Computed values

r²SCAN gives an In atom (bonded to 7 O at 2.09 to 2.58 Å) in amorphous InGaZnO_x (In/Ga/Zn molar ratio 10/1/1) (defect-free, quenched sample 3) (remark: such values missed their lab check, which had only other elements; a learned potential made the glass) a quadrupole coupling C_Q of ¹¹⁵In of -207 MHz and a field-gradient asymmetry η of 0.49. RPBE//rev-vdW-DF2 gives the reaction Hf(N(CH3)2)4* → Hf(CH3NCH2)(N(CH3)2)3* + H* on Hf/N-terminated HfN(100) (remark: the program warned about an electronic state; the barrier may be too low, as DFT didn't follow the whole path) an activation barrier from the adsorbed reactant of 0.45 eV and an energy of the transition state relative to the gas-phase reactant of 0.33 eV.